With r2SCAN+rVV10, we obtain for the ligand transfer F* + BCl3 → Cl* + BFCl2, which hands Cl to a top Ga atom (originally bonded to 3 F and 2 O; already with 2 Cl in place of as many F) on β-Ga₂O₃(010) slab with a fluorinated surface holding 11.6 F per nm² (1.37 nm² supercell) (remark: the ligand ends on another atom; the surface is metastable, as it has a lower form) a Cl-Ga distance in the product between the atoms that were meant to bond of 3.46 Å.